DFT results

- Cr₃CoTe₄Br₄ in P1: optB88-vdW (remark: doubtful: it includes the strain energy of another functional's geometry) mixing energy relative to CoTeBr and CrTeBr in the C2/m structure 18.42 meV/atom